Computed values

Calculations on gaseous SiCl3(NSi2H6) (name: trichloro(disilylamino)silane) with ωB97X-D3(BJ) yield a Hirshfeld charge on the central Si atom of 0.39 e, a least positive Hirshfeld charge on one Cl atom of -0.09 e, a most positive Hirshfeld charge on one Cl atom of -0.07 e and a Hirshfeld charge on the disilylamido ligand of -0.14 e.

With ωB97X-D3(BJ), we obtain for gaseous SiH3(OSiMe3) (name: (trimethylsiloxy)silane) a Hirshfeld charge on the central Si atom of 0.39 e, a Hirshfeld charge on each lone H on the central Si of -0.08 e and a Hirshfeld charge on the trimethylsiloxo ligand of -0.14 e.

With ωB97X-D3(BJ), we obtain for gaseous Si2Cl6⁺ (doublet, cation of: hexachlorodisilane (HCDS)) a Hirshfeld charge on the central Si atom of 0.36 e, a Hirshfeld charge on the trichlorosilyl ligand of 0.50 e, a Hirshfeld charge on each lone Cl on the central Si of 0.05 e, a Hirshfeld spin population on the central Si atom of 0.25, a Hirshfeld spin population on the trichlorosilyl ligand of 0.50 and a Hirshfeld spin population on each lone Cl on the central Si of 0.08.

Calculations on gaseous Si5H12⁻ (doublet, anion of: neopentasilane) with ωB97X-D3(BJ) yield a Hirshfeld charge on the central Si atom of -0.18 e, a least positive Hirshfeld charge on one silyl ligand of -0.26 e, a most positive Hirshfeld charge on one silyl ligand of -0.16 e, a Hirshfeld spin population on the central Si atom of 0.32, a lowest Hirshfeld spin population on one silyl ligand of 0.03 and a highest Hirshfeld spin population on one silyl ligand of 0.30.

Calculations on gaseous (SiH3)2O⁺ (doublet, cation of: disiloxane) with ωB97X-D3(BJ) yield a Hirshfeld charge on the central Si atom of 0.59 e, a least positive Hirshfeld charge on one lone H on the central Si of 0.00 e, a most positive Hirshfeld charge on one lone H on the central Si of 0.09 e, a Hirshfeld charge on the siloxo ligand of 0.32 e, a Hirshfeld spin population on the central Si atom of 0.12 and a lowest Hirshfeld spin population on one lone H on the central Si of 0.02.

Calculations on gaseous Si(SiMe3)F2 (name: difluoro(trimethylsilyl)silicon) with ωB97X-D3(BJ) yield a Hirshfeld charge on the central Si atom of 0.29 e, a Hirshfeld charge on the trimethylsilyl ligand of 0.13 e, a Hirshfeld charge on each F atom of -0.21 e, a Hirshfeld spin population on the central Si atom of 0.69, a Hirshfeld spin population on the trimethylsilyl ligand of 0.20 and a Hirshfeld spin population on each F atom of 0.06.

Calculations on gaseous SiMe2(OSiH3) (name: dimethyl(siloxo)silicon) with ωB97X-D3(BJ) yield a Hirshfeld charge on the central Si atom of 0.34 e, a Hirshfeld charge on each methyl ligand of -0.07 e, a Hirshfeld charge on the siloxo ligand of -0.20 e, a Hirshfeld spin population on the central Si atom of 0.72, a Hirshfeld spin population on each methyl ligand of 0.09 and a Hirshfeld spin population on the siloxo ligand of 0.09.

With ωB97X-D3(BJ), we obtain for gaseous Si(SiMe3)Cl3⁺ (doublet, cation of: trichloro(trimethylsilyl)silane) a Hirshfeld charge on the central Si atom of 0.37 e, a Hirshfeld charge on the trimethylsilyl ligand of 0.55 e, a Hirshfeld charge on each Cl atom of 0.03 e, a Hirshfeld spin population on the central Si atom of 0.31, a Hirshfeld spin population on the trimethylsilyl ligand of 0.41 and a Hirshfeld spin population on each Cl atom of 0.09.

With ωB97X-D3(BJ), we obtain for gaseous Si2Cl6 (name: hexachlorodisilane (HCDS)) a Hirshfeld charge on the central Si atom of 0.24 e, a Hirshfeld charge on the trichlorosilyl ligand of 0.00 e and a Hirshfeld charge on each lone Cl on the central Si of -0.08 e.

Calculations on gaseous Si(SiCl3)Cl (name: chloro(trichlorosilyl)silicon) with ωB97X-D3(BJ) yield a Hirshfeld charge on the central Si atom of 0.20 e, a Hirshfeld charge on the trichlorosilyl ligand of -0.11 e and a Hirshfeld charge on the lone Cl on the central Si of -0.10 e.

Calculations on gaseous SiMe3(NHSiMe3)⁺ (doublet, cation of: hexamethyldisilazane (HMDS)) with ωB97X-D3(BJ) yield a Hirshfeld charge on the central Si atom of 0.47 e, a least positive Hirshfeld charge on one methyl ligand of 0.00 e, a most positive Hirshfeld charge on one methyl ligand of 0.01 e, a Hirshfeld charge on the trimethylsilylamido ligand of 0.54 e, a Hirshfeld spin population on the central Si atom of 0.04 and a lowest Hirshfeld spin population on one methyl ligand of 0.02.

With ωB97X-D3(BJ), we obtain for gaseous SiH3(NSi2H6)⁻ (doublet, anion of: trisilylamine (TSA)) (remark: the ion is at best metastable) a Hirshfeld charge on the central Si atom of -0.01 e, a Hirshfeld charge on each lone H on the central Si of -0.14 e, a Hirshfeld charge on the disilylamido ligand of -0.57 e, a Hirshfeld spin population on the central Si atom of 0.60, a lowest Hirshfeld spin population on one lone H on the central Si of 0.01 and a highest Hirshfeld spin population on one lone H on the central Si of 0.12.